DFT results

DFT-HSE06 run on SrYInSnO6 in R3 (remark: doubtful) finished: directional harmonic mean hole mass ⟨1/mh*⟩⁻¹ = 2.484 m₀